Simulation summary

* β-Si3N4(0001) with 6.0 NH2 and 6.0 NH per nm², band of the symmetric N-H stretch of weakly hydrogen-bonded NH2 bonded to Hf and Si (one mode per cell) at the reacting site before the step N-Hf(NH2)(NEtMe)2* + NH3 → N-Hf(NH2)2(NEtMe)* + HNEtMe (earlier: Hf(NEtMe)4 binds at N-H and loses NEtMe as HNEtMe, then NH3 replaces the grafted group's NEtMe with NH2, releasing HNEtMe), 1.5 nm² cell: r²SCAN+rVV10 mean bond length ⟨r⟩ of the stretching bonds 1.017 Å, bond-parallel Cartesian force constant k∥ between the two bonded atoms 40.0 eV/Å², dHB(H···N) 2.58 Å
* (2×1)-reconstructed Si(100) surface with each dimer atom capped by a single H, band of the C-C stretch of CH3 bonded to C (mixed with the symmetric N-C stretch of CH2 bonded to C and N; the 2nd highest in wavenumber of 3 such; one mode per cell) at the reacting site after the step Si-H* + Hf(NEt2)4 → Si-Hf(NEt2)3* + HNEt2, A_cell = 1.2 nm²: rev-vdW-DF2 (remark: the product may have lower forms) mean bond length ⟨r⟩ of the stretching bonds 1.530 Å
* clean W(110) surface, band of the symmetric Mo-C stretch of C bonded to Mo and O (one mode per cell) at the reacting site after the step Mo(CO)6 → Mo(CO)5* + CO*, A_cell = 1.1 nm²: r²SCAN+rVV10 (remark: the product may have lower forms) mean bond length ⟨r⟩ of the stretching bonds 2.036 Å, bond-parallel Cartesian force constant k∥ between the two bonded atoms 6.7 eV/Å², contrib. of named motion to band 55 %
* clean Al(111) surface, band of the Al-Cl stretch of Cl bonded to Al and Mo (3 modes per cell) at the reacting site after the step MoOCl4 → MoOCl3* + Cl*, A_cell = 1.1 nm²: PBEsol (remark: the product may have lower forms) mean bond length ⟨r⟩ of the stretching bonds 2.330 Å